Simulation summary

| formula | space group | case | method | shortest He-Al distance [Å] | shortest He-Rh distance [Å] | distance of He from the nearest ideal Al site [Å] | length of He's hop [Å] |
|---|---|---|---|---|---|---|---|
| RhAl (rhodium aluminide) | Pm-3m | He_i diffusion, at the highest-energy saddle point for 3D diffusion, He coordinated by 2 Al and 2 Rh | DFT (r2SCAN) | 1.89 | 1.97 | 1.63 | 1.50 |